crystal & symmetry & case & functional & remark & result & experiment \\
\hline
WRuO4 & #65 & (1+1) SL & SCAN+rVV10 & - & formation energy -1.73 eV per atom & - \\
FeRuAlP & Pmm2 & 1 + 1 superlattice & HSE06 hybrid DFT & doubtful: the cell isn't fully relaxed & DOS within ~0.4 eV of E_F 0.290 states/eV per atom; degree of spin polarisation around E_F -18.23 %; maximum site-projected spin moment 2.827 μB & - \\
Cd4CoCu3 & P4/mmm & - & r2SCAN meta-GGA & - & net spin moment 0.21 μB/atom & - \\
Rh2HfAsP & #156 & (1+1) SL & r2SCAN meta-GGA & - & volume 16.3 Å³ per atom & - \\
SnIn2LiSr & #107 & - & vdW-DF-cx & - & calculated VBM–CBM gap 0.00 eV & - \\
ζ-Ta4C3 & R-3m & - & r2SCAN meta-GGA & - & unit-cell edge length a 3.134 angstrom; lattice parameter c 30.30 angstrom; D_calc 14.68 g/cm³; mean nearest-neighbour (NN) spacing 2.196 angstrom; mean separation ⟨d⟩ between tantalum and its 3 closest neighbors 2.196 angstrom & a = 3.116, c = 30 Å (laitakarite type) \\
Zr2CN & #123 & (1+1) SL & r2SCAN meta-GGA & - & D_calc 6.886 g/cm³; mean nearest-neighbour (NN) spacing 2.323 angstrom; unit-cell edge length a 3.289 angstrom; lattice parameter c 4.647 angstrom; mean separation ⟨d⟩ between nitrogen and its 6 closest neighbors 2.325 angstrom; mean separation ⟨d⟩ between carbon and its 6 closest neighbors 2.325 angstrom & - \\
A15 Nb3Ge & Pm-3n & - & PBEsol+SOC & - & DOS within ~0.4 eV of E_F 1.134 states/eV per atom & - \\